Simulation summary

Compound, Case, Functional, Remark, Binding energy Eb of the ruthenium 3d5/2 level with respect to the Fermi energy after calibration to one experimental line [eV]
bare RuAl(110) surface, "surface Ru atom (bonded to 6 Al and 4 Ru, and to C and Al of the adsorbate; 0.2 Å above the adsorbate-free surface's top heavy atom) beside intact adsorbed AlEt3, adsorbed at an areal density of 1.00/nm²", PBEsol ΔSCF on r2SCAN+rVV10 geometries, "its lab check passed, but had no case like this; its calibration, in a metal, may not carry over", 278.91